| Formula | Space group | Method | Bulk modulus [GPa] |
|---|---|---|---|
| MgCd2Zn2Se5 | Imm2 | MACE-MPA-0+D3(BJ) (machine-learned potential) | 52 |
| HfZrTa2Ge2 | I4mm | DFT-PBEsol | 165 |